Calculated properties

amorphous oxide of In and Zn in the atomic ratio 2:1, O atom (bonded to 2 In and 2 Zn; to 2 In and 1 Zn without the defect; 3.39 Å from the defect) at an O vacancy with one H 3.3 Å away (charge -1; as H on metal; the missing O was bonded to 3 In and 1 Zn; the metals nearest to the vacant site are In at 1.8 Å, In at 1.9 Å, In at 2.0 Å, In at 3.4 Å and In at 3.5 Å) by HSE06 on r2SCAN geometries (remark: such values missed their lab check; a learned potential made the glass; metals trap two of the electrons, and in HSE06 such forms are almost never as stable as charge +1) => ¹⁷O QCC (C_Q) 2.80 MHz
gas-phase reaction Co(tmeda)Cl2 + CH3 → Co(CH3N(CH2)CH2CH2N(CH3)CH3)Cl2 + CH4, tmeda: tetramethylethylenediamine by ωB97X-D3(BJ) => length of the newly formed C–H bond in the second product 1.10 Å, C-H Mayer BO (bond formed, product 2) 1.00, charge on the carbon centre in the second product by Hirshfeld partitioning -0.17 e
amorphous In-Ga oxide (In:Ga = 2:1), Ga atom (neighbours O at 1.89, 1.95, 1.97 and 1.98 Å; H at 1.65 Å; nearest metal Ga at 3.10 Å; 1.65 Å from the defect) at an O vacancy holding one H (charge +1; as H on metal; the missing O was bonded to 1 In and 2 Ga; nearest metals In at 1.6 Å, Ga at 1.9 Å, Ga at 3.2 Å, In at 3.2 Å and Ga at 3.3 Å) by HSE06 ΔSCF on r2SCAN geometries (remark: not checked against measurements; a learned potential made the glass; includes a lasting rearrangement of the glass; without the cell's charged background, about 0.2 eV higher per unit of positive charge) => Ga 2p core-level shift (CLS) from the mean Ga binding energy in the pristine film -0.34 eV
amorphous In-Ga oxide (In:Ga = 1:5), O atom (bonded to 3 Ga; 3.36 Å from the defect) at interstitial H (charge -1; as a hydroxyl; nearest metals Ga at 2.4 Å, Ga at 2.5 Å, In at 2.6 Å, Ga at 3.0 Å and Ga at 3.1 Å) by HSE06 on r2SCAN geometries (remark: such values missed their lab check; a learned potential made the glass; metals trap two of the electrons, and in HSE06 such forms are almost never as stable as charge +1) => ¹⁷O QCC (C_Q) 4.99 MHz
β-Si3N4(0001) with 6.0 NH2 and 6.0 NH per nm², one impact of a neutral 25 eV Ar atom, incident along the normal, aimed at a point 0.1 Å from the highest Si atom, on a line that passes 0.52 Å from H 0.9 Å above the top and 0.98 Å from N at the top, slab at 0 K by r2SCAN molecular dynamics (remark: not checked against measurements; one trajectory, not a mean) => E_kin(reflected Ar) 3.50 eV, E_out/Ein for reflected Ar 14.0 %, exit angle of the scattered Ar from the surface normal 12 deg, total scattering angle of reflected Ar with respect to the incident beam direction 168 deg
Ga dangling bond (backed by two As and one O) with added NH2 near the interface of Al2O3 on cation-terminated In0.5Ga0.5As(001), 0.4 Å inside In0.5Ga0.5As from interface 1, the cation-terminated top In0.5Ga0.5As (001) surface capped by Al2O3 by HSE (remark: one site in one model) => net spin magnetic moment in charge state 0 0.00 μ_B
clean tantalum (110) surface, ordered monolayer of the thiol C12H10S (R-SH → RS* + ½ H2, R = biphenyl-4-yl), packing density 4.35 molecules/nm², 2 per supercell by rev-vdW-DF2 (remark: this kind of calculation missed its lab check; such tilts were far too large) => average tail tilt angle from the surface normal 14 deg
the gas-phase abstraction Cu(P(CH3)3)Cp + NH2 → Cu(P(CH2)(CH3)2)Cp + NH3 by transition-state theory with Eckart tunneling on PBE0-D3(BJ)//ωB97X-D3(BJ) (remark: not checked against measurements; overstated, as the saddle lies below the reactants) => log10 of the high-pressure-limit rate constant (cm³ molecule⁻¹ s⁻¹) at 100 °C -10.5, log10 of the high-pressure-limit rate constant (cm³ molecule⁻¹ s⁻¹) at 200 °C -11.2, log10 of the high-pressure-limit rate constant (cm³ molecule⁻¹ s⁻¹) at 300 °C -11.6, log10 of the high-pressure-limit rate constant (cm³ molecule⁻¹ s⁻¹) at 400 °C -11.9
H_i defect in amorphous In-Ga-Zn oxide, cation ratio In:Ga:Zn = 1:4:1 by HSE06 (relaxed in HSE06) + transition-state theory with r2SCAN prefactors (remark: a learned potential made the glass; the activation energy is too high, to judge by measurements) => σ(Ea) of the defect diffusivity across samples, q = +1, T = 100–400 °C 0.13 eV
rhombohedral YOF, Cr interstitial defect (Cr_i) by r2SCAN with HSE06 band edges (remark: a lower state may be missing; a further charge may be stable; the carriers may be the host's own; a charge may not be stable) => lowest charge state that is stable -2 e
H2 adsorbed on Ru(0001) precovered with 3.1 Me-amd per nm², 1.59 nm² cell, Me-amd: N,N'-dimethylacetamidinate by rev-vdW-DF2 (remark: an adsorbed state may be short-lived) => shortest H–Ru bond length between adsorbate and surface 1.72 Å, r(H–H) within the adsorbate 0.93 Å
rutile TiO2, Cr replacing Ti (Cr_Ti), defect charge of +2 by r²SCAN (remark: such values missed their lab check, which had only other elements) => Ti 2p ΔBE (initial state, defective minus perfect crystal, 2-atom average at 3.0 Å from the defect center) 0.03 eV, Ti 2p ΔBE (initial state, defective minus perfect crystal, 2-atom average at 3.5 Å from the defect center) -0.15 eV, Ti 2p ΔBE (initial state, defective minus perfect crystal, 2-atom average at 3.6 Å from the defect center) -0.19 eV